First-principles data

crystal, functional, remark, ΔE of dissociation at 0 K [eV]
gas-phase dissociation SiH2(OiPr)⁻ → SiH2⁻ + OiPr, ωB97M-V//ωB97X-D3(BJ), not checked against measurements, 4.04
loss of H⁺ from gas-phase B(O)H⁺ leaving neutral BO, ωB97M-V//ωB97X-D3(BJ), not checked against measurements, 5.21
loss of F⁺ from gas-phase MoF(NH2)⁺ leaving neutral Mo(NH2), ωB97M-V//ωB97X-D3(BJ), not checked against measurements; a structure keeps a stray imaginary mode, 15.32
gas-phase fragmentation of the BiF4⁻ anion to F⁻ and neutral BiF3, ωB97M-V//ωB97X-D3(BJ), not checked against measurements, 2.97